First-principles data

When the recoil ejection of Ga from the surface of bare GaN(10-10) (kick 25° from the outward normal at a random open azimuth to the Ga atom, which has 3 Ga-N bonds to the surface and lies 0.26 Å below the highest atom, 0.99 nm² cell at 0 K, one trajectory after a recoil of 10.73 eV) is calculated with r2SCAN molecular dynamics, the local magnetic moment in the atomic spheres of the Ga at 105.38 fs is 0.01 μ_B and the local magnetic moment in the atomic spheres of the Ga at 130.64 fs is 0.07 μ_B.
When the recoil ejection of Ga from the surface of pristine In0.5Ga0.5As(110) (single trajectory, 7.027 eV given to the Ga 0.84 Å lower than the top atom of the slab (3 Ga-As bonds to the surface), directed 25° off the outward normal along a random unobstructed azimuth, 1.46 nm² lateral cell, 0 K) is calculated with r2SCAN molecular dynamics, the local magnetic moment in the atomic spheres of the Ga at 13.35 fs is 0.00 μ_B, the local magnetic moment in the atomic spheres of the Ga at 26.7 fs is 0.00 μ_B, the local magnetic moment in the atomic spheres of the Ga at 44.28 fs is 0.04 μ_B, the local magnetic moment in the atomic spheres of the Ga at 60.37 fs is 0.01 μ_B, the local magnetic moment in the atomic spheres of the Ga at 77.48 fs is 0.01 μ_B and the local magnetic moment in the atomic spheres of the Ga at 99.28 fs is 0.00 μ_B.